crystal	space group	system	method	remark	result	expt.
LaYAl2O6 (lanthanum yttrium aluminum oxide)	R32	neutral point defect V_O (5-fold site), 40-atom cell	HSE06@PBE	-	calculated width of the largest electronic gap close to E_F 3.133 eV; calculated HOMO-LUMO gap 2.824 eV	-
AgSn2 intermetallic	Fm-3m	point defect Al_Sn, 1 in 16	r2SCAN+D3(BJ)+SOC	doubtful: it includes the strain energy of another functional's geometry	ΔE_sub 0.15 eV	-
3C-SiC	-	point defect Al_Si, 1 in 27	HSE06	-	calculated width of the largest electronic gap close to E_F 2.076 eV; calculated HOMO-LUMO gap 0.000 eV	undoped SiC (β (cubic, diamond-type), F-43m): band gap 2.2 eV
Se	Pbam	point defect S_Se, 1 in 32	RPBE	doubtful: it includes the strain energy of another functional's geometry	ΔE_sub 0.45 eV	-
hexagonal BiNa3	P63/mmc	neutral point defect V_Bi, 24-atom cell	r2SCAN	-	average outward relaxation of the first-neighbor shell around the defect 0.071 Å; max. displacement of host atoms 0.490 Å	-
wurtzite AlP(10-10) slab	P63mc	13.4 Å film	AM05	-	EA 3.85 eV	-
MgLa2TiO6	P21/c	-	SevenNet-0 (machine-learned potential)	-	E_form -3.31 eV/atom	-
AlIn2AsSb2(010) slab	Imm2	19.8 Å film	r2SCAN	-	EA 4.10 eV	-
ordered Hf0.5Zr0.5S2	-	nanosheet	PBE	-	ionisation energy 6.35 eV	-
gamma-Y2Si2O7(010) slab	-	10.8 Å film	HSE06@PBE	-	calculated direct band gap 5.900 eV	-
KLiTi4O8	F-43m	neutral O vacancy (4-fold site), 28-atom cell	PBE	-	near-Fermi-level density of states (DOS, window half-width ≈ 0.4 eV) 0.454 states/eV per atom	-
rock-salt TiC(001) slab	Fm-3m	4.3 Å film	PBEsol	-	average distance from each atom to its closest neighbor 2.086 Å; film thickness t from the outermost nuclear positions 2.154 Å; closest atom–atom distance 2.086 Å	-
TaMoSe4 (tantalum molybdenum selenide)	P-6m2	point defect As_Se (next to 3 Ta), 1 in 16	PBE+D3(BJ)	-	length of lattice vector a 3.349 Å; unit cell dimension c 12.63 Å; ⟨d⟩ from the doped site to its 3 NNs 2.587 Å; relative change in mean atomic volume -0.502 %	-
KTlCl2 (potassium thallium chloride)	P-3m1	(10-10) facet, 11.2 Å film	LDA	-	calculated direct band gap 3.439 eV	-
ordered Sn0.125Ge0.875	R3m	neutral point defect V_Ge (site 1 of 7), 32-atom cell, Sn-rich	PBE	doubtful: it includes the strain energy of another functional's geometry	defect formation energy 0.71 eV	-
Nb2C	Pnma	(100) surface, 21.7 Å film	PBEsol	-	electron work function 3.35 eV	-